Calculated properties

substitutional carbon (C_O) near the interface in an amorphous SiO2-on-InGaZnO4 stack, both layers amorphous, 6.4 Å into the amorphous InGaZnO4 from interface 2 | TASK (remark: one site in one model; the glass itself may hold the carrier; includes a wider rearrangement of the stack; an unsure charge correction; the same calculation in HSE06 missed its lab check) | Et − Ev (+4/+2), a-InGaZnO4 2.05 eV
one H atom on free-standing monolayer h-BN with a six-atom hole (one ring) whose 6 rim atoms each carry one H | RPBE-D3(0) on r2SCAN+rVV10 geometries (remark: barely checked against measurements) | E(host) + E(free atom) − E(host + atom) at the lowest-energy site 0.54 eV | relative energy at the most stable site, ½ H2 reference 1.74 eV | energy relative to an adatom on the pristine sheet, at its deepest site -0.49 eV
VC in No. 225, B bound to the C vacancy, B next to 6 V, including the vacancy's formation, B taken from α-rhombohedral B, removed C referred to the pure element | r2SCAN+rVV10 on rescaled r2SCAN geometries (remark: not checked against measurements; run without spin, though r2SCAN would give the crystal moments) | solution energy E_sol excluding zero-point energy 0.24 eV
zircon-type ZrSiO4, substitutional Ge on the Zr site, with the pure elements as reservoirs | r2SCAN with HSE06 band edges (remark: not checked against measurements) | defect formation energy with EF halfway between the VBM and CBM 8.93 eV | most stable charge state with the Fermi level at midgap 0.00 e
one He atom on free-standing monolayer h-BN with a 16-atom hole (four rings, fused as in pyrene) whose 10 rim atoms each carry one H, the relaxed defect's two sides differ, and one is called the upper | rev-vdW-DF2 on r2SCAN+rVV10 geometries (remark: r2SCAN+rVV10 missed its lab check on the few such cases measured) | energy of the upper-side physisorbed state relative to the separated gas and sheet, negative if bound -0.021 eV
gaseous SiF2ClI, name: chlorodifluoroiodosilane | G0W0@ωB97X-D3(BJ)//ωB97X-D3(BJ) (remark: not checked against measurements) | binding energy of occupied level 11, counted from the highest, with levels of like energy grouped 22.3 eV | binding energy of occupied level 12, counted from the highest, with levels of like energy grouped 26.4 eV | binding energy of occupied level 13, counted from the highest, with levels of like energy grouped 38.2 eV
gas-phase reaction Ru(C2H5)Cp(CO)2 + SiCl(OSiH3)3 → RuCpCl(CO)2 + Si(OSiH3)3(CH2CH3), second reactant: a molecular model of a chloride; surface modeled: silica | ωB97X-D3(BJ) | ΔS_rxn at 298 K and 1 bar 0.9 J/(mol K)
the gas-phase dissociative ionization e⁻ + HfCl3(hmds) → HfCl2(hmds)⁺ (rearranged) + Cl + 2 e⁻, hmds: bis(trimethylsilyl)amido | B2GP-PLYP-D3(BJ)//ωB97X-D3(BJ) (remark: not checked against measurements) | reaction threshold energy from thermochemistry at 0 K 10.68 eV
luzonite Ga3AlAs4 in P-43m, Hf on Ga's site, an ordered alloy | DD-RSH-CAM (remark: this method missed its lab check on levels) | ZPL energy for hole capture by the 0 charge state 1.40 eV | Franck–Condon shift for hole capture at charge 0 0.08 eV | Eem (radiative h⁺ capture, initial charge 0) 1.31 eV | PL FWHM (300 K, hole capture, initial charge 0) 0.16 eV
Ca and Si co-doped wurtzite GaN (16.7% and 16.7% of cation sites, respectively), (0001) film at -2% biaxial strain, one quasi-random Ga32Ca8Si8N48 cell, uniform polarization reversal through the layered hexagonal structure | HSE06 on r2SCAN+rVV10 geometries (remark: not checked against measurements) | barrier height for polarization switching 529.9 meV per formula unit
iridium (111) surface, bare before adsorption, with 23.6 × 10¹⁴ O atoms/cm² adsorbed, removal of one surface atom as Ir(g), 0.76 nm² cell | RPBE//r2SCAN+rVV10 (remark: not checked against measurements; a rebuilt layer, which a real surface needn't reach; an upper bound; r2SCAN+rVV10's magnetism here may be an artefact) | ΔE_removal at the most favorable site found, with any ligands drawn from the surface 6.34 eV
Pt in Fm-3m, Pt vacancy at the 1/2⟨110⟩ 60° dislocation, Burgers vector 1/2⟨110⟩, line along ⟨110⟩, glide plane (111), one defect per 8.3 Å of line | GGA-PBEsol (remark: the same calculation in r2SCAN missed its lab check in other metals) | defect–dislocation interaction energy, with attraction counted as positive 0.11 eV
monoclinic HfO2, C–S defect pair (C(O)–S(O)), charge +1, spin 1/2, on the O site with 3 Hf at a mean 2.08 Å and the O site with 3 Hf at a mean 2.08 Å, about C1 symmetry, nucleus: Hf with 6 O at 2.03 to 2.27 Å, 1 C at 2.25 Å and 1 S at 3.22 Å, 2.25 Å from the atom with the most spin | HSE06 (remark: the isotropic part lacks core polarization) | A_iso(¹⁷⁷Hf) 18.0 MHz | axial part (A∥ − A_iso)/2 of the ¹⁷⁷Hf hyperfine tensor 3.13 MHz
Ta2N in No. 162, S bound to the N vacancy, the lowest of the inequivalent N sites, S next to 6 Ta | r²SCAN | S vibrational energy ħω (lowest of three modes, frozen host lattice) 56 meV | second-lowest of the three local vibrational mode energies of S (host atoms fixed) 56 meV | highest S vibrational frequency ħω in the rigid-lattice approximation 57 meV
CH3NCH2_ad → CH3NCH_ad + H_ad on the (010) facet of ScSi terminated by both Sc and Si (axis lengths c < a < b) | harmonic transition-state theory on r2SCAN+rVV10//rev-vdW-DF2 (remark: the same calculation in rev-vdW-DF2 missed its lab check on barriers) | log10 of the forward rate constant in s⁻¹ at 200 °C 6.0 | log10 of the forward rate constant in s⁻¹ at 300 °C 7.3 | log10 of the forward rate constant in s⁻¹ at 400 °C 8.2 | log10(k_rev/s⁻¹) at 300 °C, per site at unit coverages 6.7 | log₁₀ of the surface reaction probability per collision from the gas phase at 300 °C 0.0
Ge(100)-(2×1), with one OH and one H on each dimer, and every OH on the same side of the row, band of the torsion of CH3 bonded to C (mixed with the skeletal bend at N bonded to two C and Hf; skeletal bend at Hf bonded to three N and O; one mode per cell) at the reacting site after the step O-H* + Hf(NEtMe)4 → O-Hf(NEtMe)3* + HNEtMe, 1.3 nm² cell | r2SCAN+rVV10 (remark: not checked against measurements; the product may have lower forms) | surface-normal component of the infrared intensity per cell 3.7 km/mol
IrAl in No. 221, Ar(i) diffusion | r²SCAN (remark: not checked against measurements; the real crystal is probably full of vacancies, unlike this ideal one; the small cell strains the interstitial, raising its energy; the small cell strains the saddle, raising its energy) | migration energy for three-dimensional diffusion excluding zero-point energy 0.45 eV | ZPE-corrected migration barrier for 3D diffusion 0.43 eV
hydroxylated bixbyite In2O3(111) substrate with 3.4 × 10¹⁴ bridging OH groups/cm², F atom (bonded to 3 In of the surface) of reacted MoF6 (split into F5MoO (with O from the slab, on In) and F (on In)), coverage 0.56 per nm² | r2SCAN on r2SCAN+rVV10 geometries (remark: other products may be lower) | F Bader charge (ground state) -0.78 e | final-state Bader charge of F, including the core-hole charge -0.06 e | Bader electrons gained by the adsorbate upon core-hole creation (overestimates the charge transfer) 0.31
Ta at the Σ3 (111)[1-10] STGB of W (bcc), substituting for W, 1.44 solute atoms per nm² | LAK + Landauer transport (remark: the same calculation in r2SCAN missed its lab check on pure metals' clean boundaries; may not be converged) | change in specific resistance relative to the clean grain boundary 0.010 fΩ m² | RA product 1.69 fΩ m² | R̄ 55.4 % | Landauer–Büttiker conductance per unit area 0.3287 ×10¹⁵ S/m²
bare 4H-SiC(11-20), C atom (in C2H5; bonded to 2 H and C, and to Si of the surface) of reacted ZnEt2 (split into C2H5Zn (on C and Si) and C2H5 (on Si)), coverage 0.93 per nm² | r2SCAN ΔSCF on r2SCAN+rVV10 geometries (remark: its lab check passed, but had no case like this; other products may be lower) | C 1s core-level binding energy (CLBE, from the surface's pre-adsorption vacuum level, aligned to one measured peak) 289.01 eV | ΔEB(C 1s) relative to the substrate line 1.20 eV | C 1s initial-state shift vs. the substrate line 0.10 eV | relaxation contribution to the C 1s chemical shift with respect to the substrate peak 1.10 eV
TiSi in No. 62, interstitial P atom, another low site, P next to 4 Ti and 2 Si, 1.85 Å from the nearest ideal Ti site | PBEsol on rescaled r2SCAN geometries (remark: not checked against measurements) | ΔE without ZPE vs. the lowest-energy r2SCAN site (P next to 4 Ti and 4 Si) 0.18 eV
Ni(Me-amd)2 adsorbed on Ni/Si-terminated NiSi(111) precovered with 2.6 H per nm², 1.54 nm² cell, Me-amd: N,N'-dimethylacetamidinate | r2SCAN+rVV10//rev-vdW-DF2 (remark: the same calculation in rev-vdW-DF2 missed its lab check on clean surfaces) | adsorption energy E_ads (negative = bound) -4.95 eV | change in adsorption energy relative to the clean surface (positive = weaker binding) 0.38 eV
the transition state of the gas-phase protolysis SnCl3F + HF → SnCl2F2 + HCl, singlet path | ωB97X-D3(BJ) | r_H–Cl (forming bond) 1.50 angstrom | Mayer bond order of the forming H-Cl bond 0.56
hexagonal La2O3, Zr–H defect pair (Zr(La)–H(i)), charge +1, spin 1/2, about C1 symmetry, nucleus: La with 7 O at 2.34 to 2.84 Å, 4.78 Å from the atom with the most spin | HSE06 (remark: hardly checked against measurements for such a metal; this charge is never the stable one; the isotropic part lacks core polarization) | eigenvalue of the ¹³⁹La hyperfine interaction tensor with the smallest absolute value 40.9 MHz | ¹³⁹La A-tensor principal component (intermediate in magnitude) 42.6 MHz | eigenvalue of the ¹³⁹La hyperfine interaction tensor with the largest absolute value 43.9 MHz
InGaZnO4 in No. 10, Sn–W defect pair (Sn(Ga)–W(In)), with its cations ordered, on the In site with 6 O neighbours at a mean 2.19 Å, net spin 1 μB at charge +3 and 2 μB at charge +2 | HISS (remark: the same atoms are lower as another defect; the pair isn't bound at some charges; such values missed their lab check) | energy released on relaxing charge state +3 from the equilibrium geometry of charge state +2 to its own 1.05 eV | Huang-Rhys parameter for charge state +3, from the relaxed geometry of charge state +2 29 | effective phonon energy ħΩ in charge state +3, along the +3/+2 configuration coordinate 32 meV | energy released on relaxing charge state +2 from the equilibrium geometry of charge state +3 to its own 1.12 eV | Huang-Rhys parameter for charge state +2, from the relaxed geometry of charge state +3 32 | effective phonon energy ħΩ in charge state +2, along the +3/+2 configuration coordinate 31 meV
rutile TiO2 in P42/mnm, Os on Ti's site, net spin 2 μB at charge +2 and 3 μB at charge +1 | HISS (remark: the carrier changes its orbital on the way; depends on the cell's size; such barriers missed their lab check, and real ones can be far lower) | classical e⁻ capture barrier (CCD curve crossing, q_initial = +2) 0.71 eV | non-radiative electron-capture barrier by Marcus theory, starting from charge state +2 0.81 eV
Zn₁/h-BN monolayer (single adatom) | transition-state theory on rev-vdW-DF2 (remark: the same calculation in r2SCAN+rVV10 missed its lab check on barriers; a barrier under about 0.01 eV isn't resolved; the prefactor is assumed, and may be tenfold off; only a scale, as the barrier is under 3 kT) | Γ_hop per path in the easiest direction at 25 °C 5.7e+12 s⁻¹ | Γ_hop per path in the easiest direction at 100 °C 7.3e+12 s⁻¹ | Γ_hop per path in the easiest direction at 250 °C 1e+13 s⁻¹ | Γ_hop per path in the easiest direction at 400 °C 1.4e+13 s⁻¹
aqueous cleavage of the Si-Si bond of SiH(OSiH3)2-SiH3 (a cluster model of silicon's native oxide) by HF2⁻ with NH4⁺, 3 further explicit waters, etchant at 1 mol/L, its parts already together, associative path | ωB97M-V/SMD//B3LYP-D4 (remark: this method missed its lab check) | electronic energy change on forming the reactant complex from the isolated reactants -19.0 kJ mol⁻¹ | electronic energy ΔE of transition state 1 (2 hydrogen transfers and Si–F bond formation) referenced to the free reactants -10.1 kJ mol⁻¹ | electronic energy of the intermediate adduct with respect to the isolated reactants -35.6 kJ mol⁻¹ | SCF energy of TS2 relative to the separated reactants, Si-Si bond rupture with 2 H transfers 9.5 kJ mol⁻¹ | electronic energy of the post-reactive complex measured from the reactants at infinite separation -189.0 kJ mol⁻¹
SiHCl3(a) → SiHCl2(a) + Cl(a) on Si-terminated NbSi2(10-12) predosed to a coverage of 11.7 F atoms/nm², 1.53 nm² cell | harmonic transition-state theory on RPBE//rev-vdW-DF2 (remark: the layer has a lower arrangement that the search missed; the barrier may be too high, as the path starts above the reactants' lowest state; the surface itself rearranges; counts from the reactant's rearranged layer; the top may be too high, as its layer is in a higher form than the reactant's; may include a further rebuilding of the surface) | log10 of the reactive sticking probability at 300 °C, assuming no blocking by the layer -24.1
NH2/OH/NH-terminated a-Si2N2O (1.7, 3.4 and 3.4 groups/nm², respectively), etch step (*NH)2(*O)Si(OH) + HF(g) → (*NH)2SiF(OH) + *OH (HF breaking the Si-O back bond), at the Si that starts bonded to O at 1.62, O at 1.66, N at 1.70 and N at 1.73 Å, whose 1.66 Å bond breaks, 1.18 nm² cell | HSE06-D3(BJ)//r2SCAN+rVV10 (remark: r2SCAN+rVV10 missed its lab check on barriers; a higher saddle may lie on the way; its edge-sharing tetrahedra may be unusually reactive; one patch of a glass that a learned potential made; one site of one small amorphous model; the surface is metastable, as it has a lower form) | E_act (adsorbed reactants → TS) 1.91 eV | ΔE‡ measured from the separated reactants 1.05 eV
polar orthorhombic (Pca21) HfO2 with Sc on 6.25% of the cation sites and compensating vacancies on 1.56% of the O sites, (001) film at +2% biaxial strain, one quasi-random Hf30Sc2O63 cell, lowest unconstrained path found for polarization reversal in 32 formula units | GGA-PBEsol (remark: not checked against measurements; the path passes a structure below both polar states) | barrier height for polarization switching 12.7 meV per formula unit
silver (100) surface, bare before adsorption, with 0.8 × 10¹⁴ F atoms/cm² adsorbed, 1.33 nm² cell | r2SCAN+rVV10 (remark: from a provisional projection) | ⟨ICOHP⟩ of F–Ag bonds, added F bound to 4 Ag -0.54 eV | mean ICOBI per F–Ag bond, added F with 4 Ag neighbors 0.08